First-principles data

Formula	Symmetry	Case	Functional	Remark	Result
Pt$_{14}$FeTa	P4/mmm, no. 123	-	DFT (PBEsol)	-	lattice constant a 5.517 Å; lattice constant c 7.866 Å
GeSi6C	Amm2	Sb substituting for Ge, 1 in 4	HSE06 hybrid DFT	-	density of states within about 0.4 eV of the Fermi level 0.099 states/eV per atom
SrY4In5	P4/mmm	-	HSE06 hybrid DFT	-	density of states within about 0.2 eV of the Fermi level 0.450 states/eV per atom
Cu$_2$Si	P-62m, no. 189	(10-10)-oriented surface, 15.9 Å slab	HISS	-	density of states within about 0.2 eV of the Fermi level 0.236 states/eV per atom
AlW$_6$Mo	C2/m, no. 12	-	AM05	-	density of states within about 0.4 eV of the Fermi level 0.570 states/eV per atom
AgCu$_4$NiIr	Cm, no. 8	-	MACE-MPA-0 (machine-learned potential)	-	volume 13 Å³/atom
yttrium manganese aluminum germanide Y₃MnAl₃Ge₂	No. 189	-	r2SCAN meta-GGA	not the ground state	net magnetic moment 0.3 μB/atom
rock-salt NpN	-	(001)-oriented surface, 14.4 Å slab	DFT (PBEsol)	-	density of states within about 0.2 eV of the Fermi level 2.299 states/eV per atom; spin polarisation near the Fermi level 78.96 %
HgCd$_2$PbSe$_4$	I-42m, no. 121	-	MACE-MPA-0 (machine-learned potential)	-	elastic constant C44 5.93 GPa; highest zone-centre vibration of the computed cell 144.2 cm⁻¹; energy of mixing from PbCd3Se4 and PbHg3Se4 in the I-42m structure 0.643 meV/atom; Poisson's ratio (Hill average) 0.420; longitudinal speed of sound in a polycrystal 2.657 km/s; transverse speed of sound in a polycrystal 0.988 km/s
CoB$_2$SnO$_6$	R-3, no. 148	F$_{\mathrm{O}}$, on 1 of 18 sublattice sites	r²SCAN+rVV10	-	computed widest gap near the Fermi level 0.980 eV; computed gap between filled and empty levels 0.000 eV
Zn$_3$Pt$_3$PdMn	Pmmm, no. 47	-	PET-OMat-S (machine-learned potential)	-	volume 15 Å³/atom
AlRh$_4$La$_2$Ge$_3$	P-4m2, no. 115	Al$_{\mathrm{La}}$ (q = 0), 40-atom host supercell	vdW-DF3-opt1	-	density of states within about 0.4 eV of the Fermi level 0.576 states/eV per atom
BaSrSe2O6	R-3	neutral Se interstitial, 30-atom cell	DSH	-	computed widest gap near the Fermi level 6.070 eV; computed gap between filled and empty levels 6.070 eV
Rh$_3$Ti	-	(111)-oriented film, approximately 13 Å thick	HSE06 hybrid DFT	-	computed band gap 0.0 eV
ordered Si$_{0.5}$Ge$_{0.5}$S	Cm, no. 8	-	HSE06+D3(BJ)	-	volume 22 Å³/atom
FePd5Cu6	Immm	-	DFT (PBEsol)	-	volume 13 Å³/atom
Ti3WNi2	P4/mmm	-	DFT (PBEsol)	without LO-TO splitting	highest zone-center phonon frequency 293 cm-1
BaZn2Bi2	I4/mmm	neutral Ba vacancy, 25-atom cell, from the pure elements	SevenNet-0 (machine-learned potential)	-	formation energy 2.6 eV
Sr2RuGa6	P-3	Cd substituting for Ga, 1 in 18	r2SCAN meta-GGA	-	lattice constant a 6.055 Å; lattice constant c 5.844 Å; mean distance from the doped site to its 3 nearest neighbours 2.827 Å; change in volume per atom 1.348 %
Zn7S3Te4	Imm2	-	PBEsol0	-	computed band gap 2.2 eV
SnCdAsSb	Cc, no. 9	(010)-oriented surface, 13.4 Å slab	HSEsol	-	computed smallest direct gap 0.951 eV
ZrTi3N2	Amm2	(010) surface, 13.9 Å film	DFT-LDA	doubtful: it includes the strain energy of another functional's geometry	surface energy 2.5 J/m2
Hf2N	Pnnm	-	r²SCAN+SOC	-	density of states within about 0.4 eV of the Fermi level 0.420 states/eV per atom
Ru2Rh	P-3m1	(10-11) surface, 9.2 Å film	HSE06 hybrid DFT	-	computed band gap 0.0 eV